Relaxed structures from a DFT study of an O vacancy near the interface of amorphous Al2O3 on β-Ga2O3(-201)

They can include metastable forms and reference structures, such as a clean host or a free molecule. Learned potentials proposed many of the starting structures, and made any amorphous part.

A periodic cell (Al48Ga60O161), relaxed in r2SCAN:
269
Lattice="10.5862 0 0 0.3246 10.5813 0 0 0 25.3893" pbc="T T T"
Al 0.434 9.946 0.029
Ga 5.951 8.689 0.137
Ga 3.661 6.654 0.229
Ga 7.797 0.155 0.406
Ga 9.858 2.242 0.355
Ga 1.666 4.225 0.49
O 3.361 4.855 0.804
O 5.433 6.942 0.758
O 7.598 9.077 1.012
O 0.959 2.653 1.084
O 0.384 5.521 1.058
O 8.376 6.141 1.141
O 4.755 9.962 1.086
O 9.566 0.467 1.162
O 3.866 1.913 1.244
O 6.184 4.034 1.172
O 6.644 1.448 1.252
O 8.761 3.393 1.35
O 2.589 7.707 1.26
O 10.475 8.497 1.28
O 1.831 10.433 1.3
Ga 6.437 5.885 2.014
Ga 4.329 3.764 2.088
Ga 2.067 1.595 2.237
Ga 1.028 7.191 2.238
Ga 8.679 8.023 2.175
Ga 3.199 9.275 2.164
Ga 5.056 0.791 2.426
Ga 7.256 2.899 2.495
Ga 9.363 4.95 2.461
Ga 10.833 10.11 2.627
O 2.742 3.218 3.135
O 4.925 5.311 3.114
O 7.108 7.356 3.127
O 9.889 6.714 3.238
O 3.309 0.373 3.289
O 5.497 2.514 3.332
O 7.666 4.629 3.351
O 2.065 6.028 3.404
O 4.281 8.181 3.395
O 1.485 8.826 3.388
O 9.25 9.441 3.432
O 0.619 1.071 3.477
O 10.51 3.921 3.533
O 6.452 10.244 3.491
O 8.327 1.757 3.578
Ga 3.775 6.491 3.957
Ga 5.98 8.522 4.011
Ga 7.789 0.093 4.146
Ga 10.006 2.262 4.148
Ga 1.645 4.36 4.063
Ga 9.763 6.861 5.119
Ga 3.206 0.496 5.153
Ga 5.393 2.62 5.196
Ga 7.575 4.746 5.206
Ga 1.393 8.932 5.236
O 4.907 0.931 5.718
O 9.28 5.185 5.721
O 0.86 7.257 5.729
O 3.078 9.407 5.746
O 7.09 3.058 5.752
O 2.073 1.698 5.945
O 4.236 3.819 5.923
O 1.496 4.47 5.926
O 6.418 5.942 5.927
O 3.672 6.588 5.861
O 8.612 8.035 5.925
O 5.868 8.687 5.893
O 7.698 0.239 5.986
O 9.881 2.374 5.993
O 10.804 10.147 5.961
Ga 2.695 3.228 6.948
Ga 4.868 5.357 6.919
Ga 7.066 7.462 6.939
Ga 4.11 8.323 6.941
Ga 0.517 1.114 6.962
Ga 8.125 2.001 7.012
Ga 10.303 4.125 6.988
Ga 1.907 6.214 6.953
Ga 9.243 9.564 6.957
Ga 6.27 10.45 6.97
O 9.34 0.746 7.996
O 6.574 1.403 8.008
O 0.943 2.875 7.989
O 8.754 3.54 8.025
O 3.13 4.986 7.963
O 0.363 5.637 8.008
O 5.294 7.086 7.974
O 2.539 7.757 7.957
O 7.478 9.194 7.98
O 4.736 9.854 7.987
O 1.548 0.061 8.216
O 3.731 2.177 8.215
O 5.897 4.311 8.228
O 8.087 6.408 8.22
O 10.264 8.512 8.215
Ga 3.258 0.479 8.738
Ga 1.381 8.95 8.734
Ga 5.431 2.614 8.762
Ga 7.597 4.736 8.796
Ga 9.786 6.831 8.782
Ga 9.235 0.857 9.844
Ga 0.836 2.987 9.838
Ga 3.037 5.074 9.813
Ga 5.224 7.178 9.833
Ga 7.391 9.301 9.834
O 0.332 1.32 10.454
O 2.526 3.421 10.457
O 4.685 5.541 10.51
O 6.892 7.639 10.469
O 9.062 9.772 10.46
O 3.157 0.579 10.624
O 5.358 2.707 10.643
O 1.873 6.269 10.593
O 4.05 8.351 10.646
O 1.263 9.076 10.617
O 6.232 10.491 10.639
O 8.099 2.055 10.666
O 10.267 4.18 10.654
O 7.516 4.858 10.692
O 9.684 6.96 10.672
Ga 2.455 7.829 11.523
Ga 1.377 0.228 11.634
Ga 6.536 1.452 11.618
Ga 3.598 2.293 11.608
Ga 0.305 5.72 11.598
Ga 4.671 9.916 11.611
Ga 8.716 3.61 11.656
Ga 5.797 4.457 11.674
Ga 7.921 6.594 11.746
Ga 10.102 8.695 11.695
O 4.797 1.099 12.717
O 2.053 1.752 12.679
O 4.29 3.773 12.69
O 0.802 7.425 12.689
O 8.57 8.129 12.742
O 2.892 9.555 12.669
O 10.743 10.22 12.71
O 7.019 3.263 12.759
O 9.169 5.39 12.816
O 6.309 6.019 12.751
O 7.54 0.418 12.897
O 9.759 2.582 12.888
O 1.37 4.694 12.898
O 5.636 8.845 12.873
O 3.278 6.776 13.137
Ga 9.25 0.889 13.336
Ga 0.886 2.975 13.365
Ga 3.133 4.903 13.393
Ga 7.339 9.305 13.381
Ga 5.106 7.204 13.482
Al 1.568 6.917 14.203
Al 2.798 9.758 14.417
Al 4.739 1.214 14.5
Al 6.957 3.353 14.532
Al 9.248 5.532 14.611
O 4.434 10.198 14.988
O 6.364 1.746 15.06
O 0.346 5.947 15.108
O 1.317 0.281 15.167
O 9.179 1.117 15.209
O 0.854 2.952 15.233
O 8.59 3.888 15.197
O 5.711 4.5 15.206
O 2.915 5.132 15.23
O 2.24 8.236 15.175
O 7.158 9.463 15.225
O 3.605 2.352 15.337
O 5.333 7.327 15.342
O 8.081 6.692 15.364
Al 6.456 6.031 15.896
Al 1.988 1.752 15.998
Al 7.347 0.545 16.104
Al 4.109 3.934 16.097
Al 9.8 2.763 16.158
Al 5.531 9.04 16.152
Al 10.637 10.531 16.194
Al 1.372 5.142 16.501
Al 8.344 8.156 16.542
O 9.075 9.782 16.703
Al 2.356 8.309 16.982
O 5.716 0.068 17.13
O 0.162 1.443 17.18
O 10.504 4.18 17.211
O 7.895 1.902 17.343
O 3.965 9.048 17.279
O 2.672 4.173 17.397
O 6.935 5.229 17.395
O 1.53 6.778 17.382
O 6.726 8.057 17.374
O 1.098 9.514 17.388
O 2.677 1.057 17.543
O 5.081 3.546 17.666
O 9.32 7.118 17.712
Al 4.145 0.13 17.954
Al 6.911 3.402 18.118
Al 1.154 0.457 18.299
Al 8.185 5.917 18.41
Al 3.798 4.155 18.732
Al 0.334 7.404 18.724
Al 10.207 4.103 18.941
Al 7.677 0.852 18.974
O 8.447 4.212 18.972
Al 6.617 8.335 19.135
O 6.484 2.084 19.332
O 10.689 5.743 19.579
O 2.083 7.937 19.616
O 7.567 9.748 19.576
O 4.334 0.489 19.704
O 4.149 5.602 19.659
O 7.476 6.852 19.727
O 4.914 8.402 19.715
O 9.136 0.769 19.875
O 0.462 2.894 19.876
O 10.28 8.618 19.889
O 1.16 0.188 19.959
O 3.428 2.995 20.012
Al 3.599 7.223 20.107
Al 5.074 2.148 20.395
Al 9.044 9.665 20.833
Al 4.382 9.755 20.83
Al 10.528 1.307 20.919
Al 1.902 3.119 20.871
Al 1.203 9.12 20.869
O 5.724 3.78 21.057
Al 0.29 5.846 21.337
Al 4.975 5.358 21.397
Al 7.956 6.545 21.418
O 1.63 4.695 21.712
O 9.198 5.274 21.828
O 4.062 6.926 21.79
O 2.888 9.456 21.783
O 8.607 8.097 21.908
O 10.569 10.269 21.894
O 5.309 1.525 22.047
O 1.562 1.841 21.971
O 0.868 7.371 21.989
O 6.375 6.291 22.079
O 5.553 9.359 22.072
O 9.483 2.247 22.224
O 7.785 0.053 22.251
Al 6.142 0.122 22.759
Al 5.566 3.201 22.843
O 4.254 4.492 22.848
Al 5.463 7.696 22.841
Al 8.865 3.761 22.908
Al 9.223 0.683 23.213
Al 2.601 4.783 23.231
O 7.177 3.742 23.518
Al 3.082 9.44 23.582
Al 1.72 1.732 23.705
Al 0.954 7.405 23.735
Al 8.604 8.305 23.678
O 6.898 7.989 23.987
O 3.048 0.557 24.111
O 2.028 3.416 24.175
O 2.163 6.181 24.213
O 9.84 7.056 24.215
O 4.256 8.201 24.179
O 1.495 8.986 24.247
O 0.212 1.035 24.345
O 9.757 4.181 24.378
O 9.381 9.75 24.366
O 5.266 2.454 24.456
O 6.205 10.527 24.503
O 8.246 1.678 24.649
Al 4.488 0.987 25.165
Al 6.833 2.903 25.189
Al 9.573 5.671 25.287

A periodic cell (Al48Ga60O161, charge +1, net moment 1 μB), relaxed in r2SCAN:
269
Lattice="10.5862 0 0 0.3246 10.5813 0 0 0 25.3893" pbc="T T T"
Al 0.436 9.956 0.028
Ga 5.956 8.696 0.133
Ga 3.661 6.67 0.222
Ga 7.804 0.161 0.413
Ga 9.861 2.261 0.352
Ga 1.668 4.243 0.468
O 3.358 4.869 0.823
O 5.432 6.954 0.781
O 7.593 9.09 1.035
O 0.963 2.676 1.096
O 0.38 5.532 1.075
O 4.753 9.967 1.104
O 9.572 0.478 1.174
O 6.19 4.039 1.178
O 8.375 6.15 1.163
O 6.642 1.45 1.271
O 3.867 1.923 1.251
O 2.595 7.708 1.283
O 10.473 8.504 1.303
O 1.833 10.442 1.315
O 8.786 3.398 1.394
Ga 6.441 5.895 2.021
Ga 4.328 3.774 2.091
Ga 2.067 1.608 2.238
Ga 1.027 7.197 2.245
Ga 8.679 8.034 2.184
Ga 3.202 9.286 2.168
Ga 5.061 0.801 2.425
Ga 7.26 2.907 2.494
Ga 9.37 4.956 2.473
Ga 10.832 10.12 2.629
O 4.928 5.319 3.131
O 2.751 3.221 3.164
O 7.11 7.367 3.153
O 3.31 0.388 3.302
O 5.498 2.529 3.343
O 9.887 6.723 3.26
O 7.665 4.641 3.365
O 2.062 6.04 3.43
O 4.278 8.196 3.42
O 1.481 8.838 3.406
O 0.62 1.081 3.493
O 9.252 9.452 3.456
O 6.448 10.261 3.515
O 8.321 1.772 3.603
O 10.511 3.936 3.567
Ga 3.775 6.503 3.958
Ga 5.98 8.539 4.015
Ga 1.649 4.367 4.071
Ga 7.789 0.106 4.155
Ga 10.005 2.271 4.152
Ga 9.761 6.877 5.13
Ga 3.201 0.515 5.158
Ga 5.386 2.641 5.2
Ga 7.57 4.762 5.213
Ga 1.388 8.949 5.246
O 4.9 0.954 5.728
O 9.272 5.204 5.739
O 0.855 7.275 5.747
O 7.082 3.077 5.763
O 3.072 9.428 5.758
O 4.233 3.835 5.943
O 1.498 4.483 5.939
O 6.418 5.955 5.948
O 3.672 6.602 5.869
O 5.868 8.704 5.902
O 7.694 0.254 6
O 2.071 1.71 5.968
O 9.879 2.387 6.003
O 8.616 8.048 5.951
O 10.803 10.159 5.987
Ga 4.863 5.374 6.937
Ga 4.109 8.344 6.941
Ga 0.514 1.129 6.98
Ga 8.116 2.02 7.016
Ga 2.691 3.245 6.968
Ga 10.299 4.137 6.99
Ga 1.909 6.227 6.956
Ga 7.062 7.48 6.953
Ga 9.242 9.58 6.98
Ga 6.265 10.474 6.974
O 9.33 0.768 8.007
O 6.562 1.431 8.017
O 0.932 2.892 7.998
O 8.745 3.56 8.027
O 3.122 5.011 7.982
O 0.362 5.649 8.012
O 5.292 7.114 7.977
O 2.54 7.77 7.96
O 7.471 9.218 7.991
O 4.729 9.88 7.987
O 1.548 0.065 8.227
O 3.732 2.188 8.216
O 5.9 4.317 8.22
O 8.088 6.42 8.226
O 10.273 8.52 8.23
Ga 3.252 0.499 8.753
Ga 5.418 2.637 8.784
Ga 7.588 4.752 8.802
Ga 9.787 6.838 8.784
Ga 1.392 8.954 8.757
Ga 0.816 3.021 9.85
Ga 3.016 5.123 9.842
Ga 5.204 7.231 9.836
Ga 7.37 9.343 9.845
Ga 9.219 0.893 9.854
O 0.322 1.344 10.431
O 2.512 3.451 10.419
O 4.697 5.572 10.448
O 6.886 7.671 10.445
O 9.054 9.796 10.43
O 3.145 0.624 10.624
O 8.07 2.09 10.649
O 10.239 4.214 10.634
O 1.856 6.311 10.63
O 4.032 8.422 10.6
O 1.275 9.076 10.626
O 6.215 10.55 10.616
O 5.322 2.756 10.655
O 7.495 4.875 10.68
O 9.684 6.965 10.663
Ga 1.379 0.257 11.622
Ga 6.506 1.506 11.635
Ga 0.296 5.732 11.648
Ga 2.491 7.844 11.613
Ga 10.109 8.716 11.644
Ga 4.661 9.964 11.604
Ga 3.561 2.387 11.657
Ga 8.692 3.639 11.656
Ga 5.729 4.508 11.704
Ga 7.92 6.606 11.716
O 10.731 10.253 12.649
O 4.768 1.154 12.716
O 2.017 1.781 12.653
O 6.961 3.272 12.744
O 4.165 3.926 12.673
O 6.353 6.043 12.724
O 0.744 7.482 12.723
O 8.572 8.149 12.691
O 2.897 9.59 12.659
O 9.134 5.384 12.799
O 5.681 8.892 12.826
O 7.537 0.435 12.855
O 9.736 2.586 12.861
O 1.323 4.669 12.857
O 3.472 6.827 12.94
Ga 9.243 0.895 13.326
Ga 0.858 2.986 13.386
Ga 3.004 5.121 13.442
Ga 7.37 9.327 13.374
Ga 5.171 7.248 13.45
Al 2.817 9.731 14.421
Al 4.716 1.193 14.512
Al 6.907 3.335 14.529
Al 0.707 7.527 14.5
Al 9.149 5.462 14.615
O 6.348 1.717 15.038
O 4.467 10.148 14.953
O 1.322 0.246 15.149
O 0.214 5.937 15.114
O 2.219 8.214 15.149
O 9.141 1.018 15.181
O 0.792 2.916 15.23
O 8.542 3.832 15.167
O 5.689 4.489 15.197
O 7.233 9.43 15.221
O 3.572 2.297 15.347
O 2.906 5.047 15.26
O 8.03 6.664 15.342
O 5.335 7.336 15.308
Al 6.424 6.025 15.899
Al 1.928 1.719 16.006
Al 7.355 0.554 16.104
Al 4.077 3.89 16.088
Al 5.542 9.024 16.149
Al 9.719 2.708 16.214
Al 10.581 10.421 16.179
Al 1.376 5.126 16.451
Al 8.345 8.212 16.514
O 8.947 9.907 16.923
Al 2.368 8.281 16.967
O 5.709 0.074 17.098
O 0.145 1.377 17.144
O 10.48 4.154 17.193
O 7.954 2.002 17.272
O 1.509 6.765 17.339
O 3.968 9.034 17.256
O 2.637 4.139 17.416
O 6.921 5.233 17.394
O 6.713 8.056 17.359
O 1.069 9.45 17.398
O 2.649 1.015 17.539
O 5.074 3.534 17.654
O 9.309 7.149 17.683
Al 4.137 0.123 17.94
Al 6.922 3.418 18.111
Al 1.125 0.411 18.287
Al 8.187 5.933 18.386
Al 3.789 4.139 18.722
Al 0.327 7.42 18.693
Al 7.715 0.798 18.909
Al 10.206 4.11 18.927
O 8.446 4.236 18.973
Al 6.617 8.329 19.126
O 6.514 2.044 19.273
O 10.682 5.755 19.559
O 2.086 7.924 19.601
O 7.556 9.737 19.596
O 4.346 0.474 19.688
O 4.152 5.589 19.652
O 7.48 6.852 19.717
O 4.912 8.389 19.712
O 9.137 0.759 19.869
O 0.455 2.895 19.871
O 10.279 8.611 19.891
O 1.155 0.177 19.954
O 3.445 2.978 20.011
Al 3.599 7.208 20.102
Al 5.109 2.127 20.36
Al 4.383 9.746 20.82
Al 9.04 9.658 20.829
Al 10.527 1.305 20.909
Al 1.909 3.109 20.85
Al 1.202 9.112 20.861
O 5.751 3.764 21.031
Al 0.297 5.847 21.315
Al 4.988 5.342 21.373
Al 7.962 6.538 21.404
O 1.635 4.692 21.693
O 9.209 5.273 21.833
O 4.064 6.908 21.789
O 2.886 9.447 21.779
O 8.61 8.088 21.907
O 10.568 10.268 21.898
O 5.325 1.514 22.029
O 1.56 1.84 21.963
O 0.875 7.365 21.989
O 6.381 6.282 22.072
O 5.536 9.351 22.083
O 9.482 2.244 22.233
O 7.786 0.035 22.273
Al 6.137 0.111 22.758
Al 5.573 3.187 22.817
O 4.26 4.473 22.822
Al 5.463 7.681 22.835
Al 8.869 3.764 22.907
Al 9.227 0.679 23.209
Al 2.609 4.783 23.206
O 7.175 3.738 23.515
Al 3.081 9.433 23.574
Al 1.719 1.734 23.693
Al 0.953 7.4 23.732
Al 8.603 8.311 23.67
O 6.898 7.987 23.992
O 3.041 0.552 24.113
O 2.031 3.421 24.167
O 2.161 6.168 24.221
O 9.84 7.061 24.227
O 4.249 8.183 24.189
O 1.498 8.979 24.259
O 0.214 1.042 24.355
O 5.258 2.452 24.446
O 9.744 4.176 24.403
O 9.382 9.753 24.383
O 6.195 10.524 24.511
O 8.242 1.688 24.672
Al 4.478 0.992 25.159
Al 6.819 2.905 25.174
Al 9.568 5.68 25.296

A periodic cell (Al48Ga60O161, charge +2), relaxed in r2SCAN:
269
Lattice="10.5862 0 0 0.3246 10.5813 0 0 0 25.3893" pbc="T T T"
Al 0.433 9.962 0.027
Ga 5.953 8.699 0.139
Ga 3.657 6.67 0.225
Ga 7.795 0.164 0.411
Ga 9.857 2.257 0.358
Ga 1.661 4.238 0.493
O 3.351 4.872 0.831
O 5.427 6.957 0.778
O 7.59 9.093 1.036
O 0.951 2.674 1.112
O 0.375 5.533 1.08
O 4.753 9.971 1.105
O 9.565 0.478 1.174
O 6.183 4.046 1.189
O 8.373 6.155 1.161
O 6.642 1.455 1.275
O 3.862 1.926 1.259
O 2.593 7.712 1.282
O 10.47 8.506 1.297
O 1.83 10.445 1.316
O 8.772 3.401 1.382
Ga 6.434 5.898 2.02
Ga 4.326 3.776 2.094
Ga 2.065 1.607 2.244
Ga 1.024 7.2 2.24
Ga 8.676 8.034 2.181
Ga 3.2 9.288 2.164
Ga 5.06 0.801 2.426
Ga 7.256 2.909 2.5
Ga 9.366 4.958 2.467
Ga 10.831 10.12 2.627
O 4.925 5.321 3.137
O 2.747 3.223 3.167
O 7.107 7.365 3.151
O 3.309 0.386 3.303
O 5.497 2.527 3.347
O 9.886 6.723 3.257
O 7.667 4.639 3.367
O 2.056 6.045 3.433
O 4.273 8.2 3.423
O 1.479 8.837 3.403
O 0.619 1.076 3.499
O 9.252 9.448 3.454
O 6.444 10.263 3.519
O 8.319 1.774 3.606
O 10.503 3.939 3.567
Ga 3.77 6.507 3.952
Ga 5.978 8.538 4.01
Ga 7.79 0.104 4.147
Ga 10.004 2.271 4.147
Ga 1.642 4.371 4.066
Ga 9.764 6.873 5.124
Ga 3.205 0.507 5.154
Ga 5.393 2.631 5.198
Ga 7.576 4.756 5.21
Ga 1.39 8.945 5.238
O 4.899 0.949 5.739
O 9.274 5.205 5.746
O 7.082 3.076 5.775
O 0.853 7.276 5.755
O 3.069 9.426 5.768
O 4.241 3.826 5.943
O 1.496 4.482 5.938
O 6.425 5.95 5.949
O 3.671 6.602 5.87
O 8.619 8.043 5.946
O 5.869 8.698 5.902
O 7.699 0.247 5.995
O 2.075 1.702 5.966
O 9.882 2.383 6.002
O 10.806 10.153 5.986
Ga 2.692 3.239 6.949
Ga 4.867 5.371 6.918
Ga 7.069 7.476 6.943
Ga 4.109 8.335 6.938
Ga 0.515 1.124 6.967
Ga 8.127 2.01 7.01
Ga 10.304 4.137 6.987
Ga 1.907 6.228 6.954
Ga 9.244 9.575 6.966
Ga 6.271 10.459 6.966
O 9.336 0.759 8.008
O 6.574 1.414 8.011
O 0.938 2.888 7.994
O 8.755 3.552 8.03
O 3.127 5.003 7.965
O 0.365 5.647 8.025
O 5.292 7.103 7.978
O 2.54 7.768 7.975
O 7.478 9.207 7.989
O 4.737 9.864 7.992
O 1.544 0.069 8.228
O 3.727 2.189 8.22
O 5.897 4.327 8.23
O 8.091 6.424 8.23
O 10.264 8.524 8.233
Ga 3.256 0.489 8.726
Ga 5.429 2.628 8.74
Ga 1.38 8.961 8.744
Ga 7.598 4.75 8.782
Ga 9.788 6.844 8.787
Ga 0.827 2.998 9.837
Ga 3.024 5.099 9.806
Ga 5.22 7.201 9.828
Ga 7.394 9.316 9.84
Ga 9.232 0.867 9.854
O 0.329 1.332 10.445
O 2.518 3.443 10.431
O 4.677 5.56 10.481
O 6.888 7.654 10.453
O 9.062 9.782 10.46
O 3.152 0.586 10.606
O 8.088 2.079 10.64
O 5.351 2.727 10.616
O 1.872 6.285 10.602
O 4.052 8.363 10.65
O 1.261 9.079 10.628
O 6.227 10.509 10.617
O 10.265 4.188 10.652
O 7.516 4.879 10.67
O 9.688 6.974 10.679
Ga 2.461 7.84 11.549
Ga 1.368 0.239 11.633
Ga 6.529 1.473 11.594
Ga 3.586 2.314 11.57
Ga 8.709 3.619 11.649
Ga 5.785 4.481 11.635
Ga 0.303 5.729 11.608
Ga 4.676 9.934 11.607
Ga 7.913 6.615 11.736
Ga 10.097 8.709 11.717
O 2.043 1.775 12.638
O 4.776 1.126 12.668
O 6.998 3.306 12.718
O 4.27 3.805 12.654
O 6.3 6.041 12.71
O 0.815 7.42 12.712
O 8.54 8.154 12.724
O 2.898 9.564 12.656
O 10.724 10.252 12.693
O 9.161 5.384 12.789
O 7.531 0.456 12.867
O 9.737 2.567 12.883
O 1.362 4.68 12.873
O 5.665 8.876 12.869
O 3.318 6.791 13.106
Ga 9.224 0.886 13.393
Ga 0.865 2.97 13.355
Ga 3.117 4.931 13.371
Ga 7.36 9.356 13.429
Ga 5.128 7.236 13.473
Al 1.541 6.923 14.265
Al 4.651 1.28 14.441
Al 2.833 9.741 14.412
Al 6.896 3.463 14.484
Al 9.239 5.469 14.59
O 6.24 1.896 15.002
O 4.437 10.252 14.963
O 1.345 0.288 15.094
O 0.311 5.915 15.108
O 0.787 2.923 15.205
O 8.548 3.857 15.172
O 5.656 4.594 15.183
O 2.865 5.183 15.193
O 2.29 8.23 15.185
O 7.138 9.695 15.23
O 9.068 1.057 15.266
O 3.53 2.411 15.283
O 8.057 6.601 15.318
O 5.378 7.407 15.317
Al 6.432 6.079 15.928
O 9.662 9.081 15.872
Al 7.146 0.758 16.037
Al 1.946 1.758 15.984
Al 4.063 3.97 16.078
Al 5.59 9.114 16.145
Al 10.748 10.387 16.066
Al 9.746 2.699 16.17
Al 1.324 5.141 16.515
Al 8.551 7.944 16.463
Al 2.397 8.308 17.008
O 5.689 0.162 17.13
O 0.13 1.367 17.113
O 10.482 4.128 17.211
O 7.855 1.911 17.331
O 6.871 8.104 17.302
O 4.017 9.069 17.262
O 2.658 4.197 17.368
O 6.895 5.252 17.42
O 1.536 6.775 17.369
O 1.189 9.535 17.408
O 2.661 1.099 17.527
O 5.052 3.555 17.629
O 9.358 6.991 17.754
Al 4.118 0.165 17.957
Al 6.864 3.431 18.128
Al 1.138 0.475 18.294
Al 8.16 5.887 18.453
Al 3.778 4.162 18.717
Al 0.366 7.364 18.743
Al 10.195 4.089 18.948
Al 7.646 0.895 19.018
O 8.427 4.19 18.979
Al 6.651 8.346 19.082
O 6.446 2.115 19.331
O 7.585 9.768 19.535
O 4.157 5.602 19.645
O 10.725 5.708 19.595
O 2.102 7.93 19.601
O 4.322 0.498 19.706
O 7.47 6.868 19.733
O 4.946 8.405 19.688
O 9.132 0.79 19.865
O 0.461 2.881 19.872
O 10.288 8.614 19.868
O 1.153 0.199 19.956
O 3.413 3.004 19.999
Al 3.625 7.226 20.091
Al 5.044 2.16 20.412
Al 4.394 9.748 20.821
Al 9.054 9.666 20.83
Al 10.531 1.312 20.922
Al 1.895 3.122 20.875
Al 1.214 9.127 20.854
O 5.71 3.786 21.068
Al 4.974 5.366 21.404
Al 0.295 5.837 21.352
Al 7.954 6.559 21.427
O 1.629 4.687 21.731
O 9.195 5.282 21.834
O 4.073 6.94 21.777
O 2.892 9.457 21.773
O 8.61 8.112 21.905
O 10.563 10.272 21.887
O 1.561 1.843 21.976
O 0.87 7.371 21.986
O 5.298 1.532 22.059
O 6.379 6.293 22.092
O 5.553 9.364 22.076
O 7.779 0.065 22.245
O 9.481 2.256 22.232
Al 6.136 0.13 22.765
Al 5.467 7.701 22.843
Al 5.561 3.213 22.853
Al 8.862 3.77 22.918
O 4.255 4.511 22.866
Al 9.216 0.693 23.212
Al 2.6 4.784 23.244
O 7.173 3.75 23.529
Al 3.082 9.443 23.574
Al 1.718 1.737 23.708
Al 0.954 7.413 23.732
Al 8.605 8.318 23.677
O 6.901 7.999 23.995
O 3.043 0.559 24.118
O 2.029 3.417 24.193
O 2.158 6.185 24.23
O 9.84 7.068 24.222
O 4.253 8.199 24.186
O 1.495 8.993 24.252
O 0.208 1.046 24.356
O 9.749 4.188 24.399
O 9.375 9.764 24.374
O 5.258 2.465 24.469
O 6.201 10.535 24.515
O 8.24 1.692 24.667
Al 4.479 0.999 25.167
Al 6.825 2.915 25.19
Al 9.568 5.687 25.295
